Calculated properties

Calculations on Mn4Ir3PtSn4 (space group P-43m) (spins parallel) with BLYP yield a net moment of 1.12 μB/atom.
With HSE06, we obtain for Y₃Au₂Cd₃ (space group P6̄2m, hexagonal) (remark: doubtful) a density of states within about 0.2 eV of the Fermi level of 0.666 states/eV per atom.
With DSH, we obtain for LiH2I (space group P21/m) a calculated smallest direct gap of 7.449 eV.
Calculations on Na₂H₁₁PO₈ (space group Pmn2₁, orthorhombic) (uniaxial [100] strain of +3%) with CAM-B3LYP yield a calculated smallest direct gap of 10.30 eV.